{"compound": "21R-SiC", "system": "+4.5% [1-100] uniaxial strain, lateral dimensions fixed", "method": "GGA-PBEsol", "average nearest-neighbor distance [Å]": 1.901, "shortest Si nearest-neighbour distance [Å]": 1.899, "longest Si bond length in the first coordination shell [Å]": 1.945}